First-principles data

Within r2SCAN + Boltzmann transport with a constant relaxation time, orthorhombic RhTaSi (Pnma) (after r2SCAN structural relaxation, unit cell with b < a < c) (remark: this method missed its lab check on Hall coefficients for a constant mean free path; the mean Hall coefficient's sign depends on the scattering that is assumed) is found to have a normal Hall coefficient at 295 K (low field along a, negative for n-type conduction) of -5.95 ×10⁻¹⁰ m³/C, an ordinary low-field Hall coefficient R<sub>H</sub> for B ∥ b at 295 K (negative for electrons) of 2.41 ×10⁻¹⁰ m³/C, a low-field ordinary Hall coefficient R<sub>H</sub> at 295 K for B ∥ c of -24.9 ×10⁻¹⁰ m³/C and an ordinary Hall effect (OHE) coefficient averaged over orientations at 295 K (weak field, negative for electrons) of -9.47 ×10⁻¹⁰ m³/C.
Within HSE06, P on Al's site in InAl7N8 (Cm) (an ordered alloy, on the 2a site with 4 N neighbours at a mean 1.91 Å) (remark: the host's gap may be too narrow) is found to have a (2+/0) level relative to the valence band maximum of 3.55 eV and a (2+/0) level's depth below the conduction band minimum of 1.00 eV.
Interstitial Si in alpha-quartz SiO<sub>2</sub> (P3<sub>2</sub>21) (charge +4, C1 symmetry, local vibrational mode: the only one found about its light atoms, mostly of atoms other than the defect's Si, in a phonon gap) was studied in HSE06 at r2SCAN's lattice (remark: its lab check passed, but had no case like this; further local modes may be missing), where its harmonic wavenumber equals 945 1/cm.
Within r2SCAN+rVV10, a free-standing TiO<sub>2</sub>(100) thin film (rutile, P42/mnm, 8 cation layers) (before adsorption) (remark: not checked against measurements) is found to have a mean cation Bader charge Q<sub>B</sub> in cation layer 1 from the surface, averaged over the upper and lower faces of 2.28 e, a mean cation Bader charge Q<sub>B</sub> in cation layer 2 from the surface, averaged over the upper and lower faces of 2.35 e, a mean cation Bader charge Q<sub>B</sub> in cation layer 3 from the surface, averaged over the upper and lower faces of 2.36 e and a mean cation Bader charge Q<sub>B</sub> in cation layer 4 from the surface, averaged over the upper and lower faces of 2.36 e.
Within LAK on r2SCAN geometries, an O atom (bonded to 2 In and 1 Ga; to 3 In and 1 Ga without the defect; 1.68 Å from the defect) at interstitial H (charge +1; as a hydroxyl; nearest metals In at 2.5 Å, In at 2.7 Å, In at 2.7 Å, In at 2.9 Å and In at 3.0 Å) in a-InGaO (In:Ga = 3:1) (remark: such values missed their lab check; a learned potential made the glass; includes a lasting rearrangement of the glass) is found to have a ¹⁷O quadrupole coupling C_Q (eQV_zz/h) of 2.92 MHz.
the fourth transition state in the aqueous cleavage of the Si-N bond of Si(NH2)3-NHSi(CH3)3 (a cluster model of SiCN) by water (3 further explicit waters, in pure water, associative path; at this point: Si-N breaks) was studied in B3LYP-D4/C-PCM, where its internuclear distance of the scissile Si–N bond to the leaving group equals 2.558 Å and its magnitude of the imaginary frequency ν‡ equals 88 1/cm.
In on Si's site next to Sn on Si's site in diamond cubic Si (Fd-3m) (charge 0, spin 1/2, about C3v symmetry, nucleus: Si with 4 Si at 2.35 to 2.36 Å, 3.76 Å from the atom with the most spin, mean of 3 alike) was studied in HSE06, where its spin-up minus spin-down electron count in the atom's Voronoi cell equals 0.030 electrons, its s-orbital spin population in the atom's PAW sphere equals 0.001 electrons, its spin-up minus spin-down p occupation in the atom's PAW sphere equals 0.012 electrons and its d-projected spin magnetization within the atom's PAW sphere equals 0.002 electrons.
Au on Hf's site in HfZrO4 (Pc) (an ordered alloy, in its lowest form at each charge) was studied in DD-r2SCAN (remark: not checked against measurements), where its defect relaxation volume in charge state +1 at E<sub>F</sub> = E<sub>VBM</sub> equals 2.6 Å3, its relaxation volume (charge state +1, electron reservoir at the CBM) equals 4.8 Å3, its ∂E^f/∂ε<sub>biax</sub>, (001) plane, tensile ε > 0, q = +1, E<sub>F</sub> = VBM equals -57 meV/% and its linear coefficient of E<sub>f</sub>(ε) for uniaxial stress in the [100] direction, ε > 0 in tension, charge state +1, ε<sub>F</sub> at the VBM equals -80 meV/%.